First-principles data

Calculations on a substitutional lithium impurity (LiPd) in Pd (on 1 of 27 sublattice sites) with PBEsol+DMFT yield a largest long-lived d-shell local moment in the paramagnetic state of 0.140 μ_B and a maximum short-time (τ = 0) d-shell moment of 0.738 μ_B.